PET-OMat-S (machine-learned potential) run on hexagonal AlRu9 in P-6m2, #187, -1% biaxial strain parallel to (11-20) finished: average volume per atom = 13.6 A^3/atom
PET-OMAD-S (machine-learned potential) run on rhombohedral CdS4Sn3 in R-3m, #166 finished: average volume per atom = 22.6 A^3/atom